Within r²SCAN+rVV10, an inhibitor layer of 1,2-ethanedithiol (bound by ethanedithiol → C2H5S2* + ½ H2) on bare Cu(111) (1.48 nm² cell, 0.7 molecules per nm²) is found to have an A_vdW/A_surface, with A_vdW the area covered by the molecules' van der Waals spheres of 0.20, a maximum opening diameter of 9.1 angstrom and an average elevation of the molecules' outermost atoms above the surface of 4.3 angstrom.
An inhibitor layer of 1,3-diisopropylimidazol-2-ylidene (bound by IiPr → C9H15N2* + ½ H2) on bare W(110) slab (in-plane cell area 1.48 nm², areal density of 0.7 molecules/nm²) was studied in r²SCAN+rVV10, where its A_vdW/A_surface, with A_vdW the area covered by the molecules' van der Waals spheres equals 0.37, its maximum opening diameter equals 6.7 angstrom and its average elevation of the molecules' outermost atoms above the surface equals 4.6 angstrom.
Within r²SCAN+rVV10, an inhibitor layer of butylamine (bound by BuNH2 → C4H10N* + ½ H2) on bare Mo(110) slab (in-plane cell area 1.54 nm², areal density of 0.7 molecules/nm²) is found to have an A_vdW/A_surface, with A_vdW the area covered by the molecules' van der Waals spheres of 0.20, a maximum opening diameter of 9.0 angstrom and an average elevation of the molecules' outermost atoms above the surface of 5.0 angstrom.
Within r²SCAN+rVV10, an inhibitor layer of chlorotrimethylsilane (bound by SiMe3Cl + H* → SiC3H9* + HCl) on amorphous Al2O3 with 7.2 OH per nm² (1.11 nm² cell, 0.9 molecules per nm²) (remark: one patch of a glass that a learned potential made; the slab has a lower form) is found to have an A_vdW/A_surface, with A_vdW the area covered by the molecules' van der Waals spheres of 0.26, a maximum opening diameter of 8.4 angstrom and an average elevation of the molecules' outermost atoms above the surface of 3.7 angstrom.
An inhibitor layer of diethyl disulfide (bound by Et2S2 → 2 C2H5S*) on bare Ru(0001) (1.57 nm² cell, 0.6 molecules per nm²) was studied in r²SCAN+rVV10, where its A_vdW/A_surface, with A_vdW the area covered by the molecules' van der Waals spheres equals 0.24, its maximum opening diameter equals 8.4 angstrom and its average elevation of the molecules' outermost atoms above the surface equals 4.9 angstrom.
A full inhibitor layer of acetylacetone (enol) (bound by Hacac + OH* → C5H7O2* + H2O) on methyl-terminated amorphous SiO₂ with residual OH (2.8 Si-CH₃ and 1.4 OH per nm²), a model of SiOCH (in-plane cell area 1.45 nm², areal density of 0.7 molecules/nm²) was studied in r²SCAN+rVV10 (remark: another form might fill its gaps; one patch of a glass that a learned potential made; the slab may have a lower form; this layer may not form), where its A_vdW/A_surface, with A_vdW the area covered by the molecules' van der Waals spheres equals 0.25, its maximum opening diameter equals 8.6 angstrom and its average elevation of the molecules' outermost atoms above the surface equals 2.1 angstrom.